Calculated properties

low-cristobalite SiO2(101) (single-silanol coverage: 4.9 nm⁻²), band of the bend of CH bonded to two C and Hf (the 4th highest in wavenumber of 5 such; 6 modes per cell) at the reacting site after the step O-H* + Hf(MeCp)2Me(OMe) → O-Hf(MeCp)2(OMe)* + CH4, 1.6 nm² per periodic cell by r2SCAN+rVV10 (remark: such values missed their lab check in r2SCAN+rVV10; the product may have lower forms) -> intensity-weighted band center in the harmonic approximation 853 cm-1, harmonic frequency ω of the deuterated analog (D for H) 667 cm-1
otherwise H-covered Si(001)-2×1, band of the symmetric Si-H stretch of SiH2 bonded to Cl and Si (one mode per cell) at the reacting site after the step SiH2Cl2(g) → SiH2Cl* + Cl* (at the two atoms of one dimer (bare Si and bare Si)), 2.4 nm² cell by r2SCAN+rVV10 (remark: the product may have lower forms) -> harmonic vibrational frequency 2203 cm-1, Morse-corrected vibrational frequency 2124 cm-1, harmonic frequency ω of the deuterated analog (D for H) 1576 cm-1
beta-Si3N4 [P63/m], O on N's site next to a vacancy of Si, charge -3, Cs symmetry, local vibrational mode: the only one found about its light atoms, in a phonon gap by HSE06 at r2SCAN's lattice (remark: its lab check passed, but had no case like this; further local modes may be missing; may lie within the host's longitudinal optical band) -> harmonic frequency 762 cm-1
hafnium(IV) oxide [Pca21], H_i defect, charge +1, C1 symmetry, local vibrational mode: the 2nd highest of 3, a bend or wag of H across its bond to O by r²SCAN -> harmonic frequency 974 cm-1, harmonic wavenumber after ¹⁶O → ¹⁸O isotopic substitution of one oxygen atom 0.97 Å from the defect's hydrogen 971 cm-1
hydroxyl-terminated α-Al2O3(0001) (15.3 μ-OH/nm²), band of the O-H stretch of hydrogen-bonded OH bonded to two Al (one mode per cell) at the reacting site before the step O-MoF5* + H2O → O-MoF4(OH)* + HF (earlier: MoF6 binds at O-H and loses F as HF), 1.4 nm² per periodic cell by r2SCAN+rVV10 (remark: such values missed their lab check in r2SCAN+rVV10) -> harmonic vibrational frequency 3824 cm-1, harmonic frequency ω of the deuterated analog (D for H) 2786 cm-1